Simulation summary

bare NiAl(110), surface Ni atom (bonded to 6 Al and 4 Ni, and to Ti of the adsorbate; 0.2 Å below the adsorbate-free surface's top heavy atom) beside intact adsorbed TiCl4, coverage 1.08 per nm²; r²SCAN+rVV10; minimum Ni–Al bond length 2.42 Å; longest Ni-Al bond distance 2.52 Å; smallest bonded Ni–Ni distance 2.76 Å; longest Ni–Ni bond length 2.90 Å; substrate–adsorbate bond distance d(Ni–Ti) 2.24 Å